Calculated properties

SrAu₃Ge₂ (space group C2/m)
functional: DFT-r2SCAN
Au–Ge nearest-neighbor distance: 2.51 Å
shortest Ge–Ge bond length: 2.54 Å
Sr–Au nearest-neighbor distance: 3.25 Å

Ni₂PdGa₂ (space group P4/mbm)
functional: DFT-r2SCAN
unscreened free-carrier plasma energy ħω_p: 4.66 eV
lowest principal unscreened plasma frequency: 4.48 eV
lowest plasmon frequency: 14.16 eV
plasmonic quality factor −ε1/ε2 at 633 nm: 0.23
total solar absorptance of an opaque surface: 41 %
visible light transmittance of a 10 nm film: 36 %

Sr₂PtIrO₆ (space group C2/m)
functional: r2SCAN + spin-orbit coupling
magnetocrystalline anisotropy coefficient: 2.88 MJ/m³
MAE: 2.4 meV per magnetic atom

SrPuGe (space group P4/nmm)
functional: DFT-r2SCAN
Pu–Ge nearest-neighbor distance: 3.07 Å
Sr–Ge nearest-neighbor distance: 3.29 Å

SrV4O10 (space group P-1)
functional: r2SCAN+U
C11: 195 GPa
C12: 99.1 GPa
C13: 60.8 GPa
C22: 255 GPa
C23: 68.4 GPa
C33: 105 GPa

CmCO (space group C2/m)
functional: DFT-r2SCAN
formation energy from the elements: -1.98 eV atom⁻¹

Ca₂Zn₆Si₃ (space group P-62m)
functional: DFT-r2SCAN
EFG tensor eigenvalue Vzz for Ca: -0.15 ×10²¹ V/m²
Ca-site field-gradient asymmetry parameter: 0.00
magnitude of the Ca quadrupole coupling constant: 0.150 MHz
highest pure quadrupole resonance frequency of calcium: 0.032 MHz
EFG tensor eigenvalue Vzz for Si: -1.52 ×10²¹ V/m²
Si-site field-gradient asymmetry parameter: 0.88

Rb2Ag2PuTe4 (space group C2/m)
functional: r2SCAN+rVV10
EFG tensor eigenvalue Vzz for Rb: -1.40 ×10²¹ V/m²
Rb-site field-gradient asymmetry parameter: 0.03
magnitude of the Rb quadrupole coupling constant: 4.53 MHz
highest pure quadrupole resonance frequency of rubidium: 2.26 MHz
EFG tensor eigenvalue Vzz for Ag: -0.47 ×10²¹ V/m²
Ag-site field-gradient asymmetry parameter: 0.97